With r2SCAN, we obtain for triclinic La4PdSeSO (space group P-1) (remark: doubtful: it includes the strain energy of another functional's geometry) an energy of mixing from La4PdSeS2 and La4PdSeO2 in the P2/m structure of 48.28 meV/atom.